Simulation summary

We ran DFT (PBE) on P on the Te site in WMoS2Te2 in P-6m2 (1 in every 8 substituted) (remark: doubtful: it includes the strain energy of another functional's geometry) and found that its substitution energy is 0.07 eV.